Simulation summary

Within r2SCAN+rVV10, a (110)-oriented tetragonal chromium monoboride surface in I4$_{1}$/amd, tetragonal (film 6.1 angstroms in thickness) (remark: doubtful) is found to have a density of states within about 0.2 eV of the Fermi level of 0.665 states/eV per atom.

Within DFT (LDA), indium in I4/mmm, tetragonal is found to have a density of states within about 0.2 eV of the Fermi level of 0.439 states/eV per atom and a mean Fermi velocity of 15.04 10⁵ m/s.